r2SCAN gives an interstitial oxygen atom (Oᵢ) in vanadium aluminum carbide (V₂AlC) (No. 194) (O at its preferred site, with 3 Al and 2 V in its coordination shell) an energy quantum of the softest of the three localised oxygen vibrations with the host held fixed of 54 meV, an intermediate ħω of the three localized O modes in a rigid host lattice of 66 meV and a highest O vibrational frequency ħω in the rigid-lattice approximation of 66 meV. r2SCAN predicts that O migration by the interstitial mechanism in MoN (Pnma) (at rest O takes a site of N and pushes that atom out, at the highest saddle for diffusion in three dimensions, O next to 1 N, host N displaced off the lattice sites) has an energy quantum of the softest of the three localised oxygen vibrations with the host held fixed of 52 meV, an intermediate ħω of the three localized O modes in a rigid host lattice of 57 meV and a highest O vibrational frequency ħω in the rigid-lattice approximation of 102 meV.